Computed values

At the r2SCAN level, Er3Si5 on CdSe(10-10) shows a γ$_{int}$ of -0.412 J/m^2.
According to r2SCAN+rVV10 with HSE06 band edges, BaF$_2$(111)/CuPN$_2$(100) has an E$_v$(film) - E$_v$(substrate) of -3.61 eV and an E$_c$(film) - E$_c$(substrate) of 1.94 eV.
At the r2SCAN+rVV10 with HSE06 band edges level, P63mc CdS(11-20) on P-1 Ca2V2O7(100), fit 2 shows an E$_v$(film) - E$_v$(substrate) of 1.98 eV and an E$_c$(film) - E$_c$(substrate) of -0.335 eV.
According to r2SCAN+rVV10 with HSE06 band edges, Li$_3$P(0001)/Y$_3$TaO$_7$(110) has an E$_v$(film) - E$_v$(substrate) of 2.85 eV and an E$_c$(film) - E$_c$(substrate) of -0.932 eV.
At the r2SCAN+rVV10 level, BaSnO$_3$(110) with a PdAs$_2$(100) overlayer, coincidence cell 3 (remark: this method failed a lab check: work of separation) shows a separation work of 1.11 J/m^2.
According to HSE06 with spin–orbit coupling, the GaSb$_{0.125}$As$_{0.875}$/In$_{0.5}$Al$_{0.4375}$Ga$_{0.0625}$P interface (substrate: GaAs(001)) has an E$_c$(second layer) - E$_c$(first layer) of 0.205 eV, an E$_v$(first layer) - E$_v$(second layer) of 0.935 eV, a calculated bandgap of the first layer of 1.06 eV and a calculated bandgap of the second layer of 2.20 eV.
At the r2SCAN+rVV10 level, CuGaS$_2$(110) with a RbNdO$_2$(10$\bar{1}$4) overlayer shows a separation work of 0.818 J/m^2, a minimum atom–atom distance between film and substrate of 1.82 Å and an interface dipole potential of -2.43 eV.
At the PBEsol level, ZrNb$_2$AlC$_2$ (No. 194) (partner: Zn(0001)) shows a work of adhesion to Zn(0001) (PBEsol) of 3.34 J/m^2.
At the r2SCAN+rVV10 with HSE06 band edges level, R-3m NiCl2(0001) on P-3m1 Pd3P2S8(0001) shows an E$_v$(film) - E$_v$(substrate) of -1.09 eV and an E$_c$(film) - E$_c$(substrate) of 0.620 eV.
At the r2SCAN level, SrCuAlSi$_2$S$_7$ (No. 144) shows a ρ of 2.90 g/cc, an energy relative to the most stable decomposition products of 67 meV per atom and a cohesion energy of 4.35 eV/atom.
At the r2SCAN+rVV10 with HSE06 band edges level, BaCO$_3$(001)/AgScO$_2$(0001) shows an E$_v$(film) - E$_v$(substrate) of -1.46 eV and an E$_c$(film) - E$_c$(substrate) of 1.29 eV.
At the r2SCAN+rVV10 level, cubic GaN(100) with a Li$_2$Te(110) overlayer, coincidence cell 2 shows a separation work of 1.65 J/m^2, a minimum atom–atom distance between film and substrate of 1.92 Å and an interface dipole potential of 0.0290 eV.
According to HSE06 with spin–orbit coupling, the Cd$_{0.375}$Zn$_{0.625}$Se/Cd$_{0.125}$Mg$_{0.875}$S$_{0.875}$Se$_{0.125}$ interface (substrate: Zn$_{0.75}$Cd$_{0.25}$Se(001)) has an E$_c$(second layer) - E$_c$(first layer) of 0.717 eV, an E$_v$(first layer) - E$_v$(second layer) of 1.24 eV, a calculated bandgap of the first layer of 1.84 eV and a calculated bandgap of the second layer of 3.80 eV.
According to r2SCAN with HSE06 band edges, Gd/InAs(110) (remark: this method failed a lab check: a barrier's change between two contacts on one III–V crystal; this method failed a lab check: a barrier's change between two nitrides or other such compounds on Si or Ge; 4f levels left out) has an n-type Schottky barrier of -0.539 eV and a p-type Schottky barrier of 0.788 eV.
At the HSE06 with spin–orbit coupling level, the InP$_{0.6875}$As$_{0.3125}$/Cd$_{0.375}$Zn$_{0.625}$Se interface (substrate: InP(110)) (remark: this method failed a lab check: barrier for electrons) shows an E$_c$(second layer) - E$_c$(first layer) of 0.0797 eV.
According to r2SCAN+rVV10 with HSE06 band edges, P63mc ZnO(10-10) on Fm-3m CaO(100) has an E$_v$(film) - E$_v$(substrate) of -0.0888 eV and an E$_c$(film) - E$_c$(substrate) of -2.88 eV.
At the r2SCAN+rVV10 with HSE06 band edges level, CaS(100)/Ga$_2$AsP(100) [zincblende (110)], coincidence cell 2 shows an E$_v$(film) - E$_v$(substrate) of -1.11 eV and an E$_c$(film) - E$_c$(substrate) of 0.524 eV.
At the r2SCAN+rVV10 level, Fm-3m Pd(100) on Fm-3m NdTe(100) shows a separation work of 2.86 J/m^2, a minimum atom–atom distance between film and substrate of 2.53 Å and a contact potential difference Φ(film) − Φ(substrate) of 2.09 eV.
According to a dielectric-dependent hybrid with spin–orbit coupling, the PbTiO$_3$/LaGaO$_3$ interface (substrate: PbTiO$_3$(001)) has an E$_v$(first layer) - E$_v$(second layer) of 1.18 eV, a calculated bandgap of the first layer of 2.47 eV and a calculated bandgap of the second layer of 5.66 eV.
At the r2SCAN+rVV10 level, WS$_2$(0001) with a LiF(100) overlayer shows a separation work of 0.301 J/m^2, a minimum atom–atom distance between film and substrate of 2.90 Å and an interface dipole potential of 0.107 eV.
According to r2SCAN+rVV10 with HSE06 band edges, LaYO$_3$(100)/Ba$_2$ZrO$_4$(001) has an E$_v$(film) - E$_v$(substrate) of -0.166 eV and an E$_c$(film) - E$_c$(substrate) of 1.58 eV.
According to r2SCAN+rVV10, CsCl(110) with a Cu(110) overlayer has a minimum atom–atom distance between film and substrate of 2.62 Å and an interface dipole potential of 2.26 eV.
At the r2SCAN+rVV10 with HSE06 band edges level, RuAl(110) on AlF3(01−12) (rhombohedral trifluoride structure) shows an n-type Schottky barrier of 2.01 eV.
According to r2SCAN, CoNi$_3$ (No. 51) (partner: MgO(001)) has a r2SCAN-calculated adhesion work W$_{adh}$ at the interface with MgO(001) of 1.70 J/m^2 and a wetting ratio on MgO(001) (r2SCAN) of 0.34.